First-principles data

Compound & Symmetry & System & Method & Remark & Result \\
\hline
D019 WCo3 & P63/mmc & -2.4% biaxial strain in the (0001) plane & HSE06 & doubtful & energy relative to the unstrained cell 28.30 meV/atom; mean in-plane stress, positive in tension -17.64 GPa \\
ilmenite zinc metastannate & - & +1% uniaxial strain parallel to [0001] & rigid-ion Morse (force field) & - & energy relative to the unstrained cell 0.698 meV/atom; uniaxial stress, positive in tension 1.988 GPa \\
tetragonal Mg2SnSiN4 & I-42m & +1% uniaxial strain parallel to [001] & LAK & - & energy relative to the unstrained cell 0.549 meV/atom; uniaxial stress, positive in tension 1.706 GPa \\
rhombohedral Rh4CuAl3 & R-3m & +1% uniaxial strain parallel to [1-100] & PET-MAD-S 1.6 (machine-learned potential) & - & energy relative to the unstrained cell 1.104 meV/atom; uniaxial stress, positive in tension 2.611 GPa \\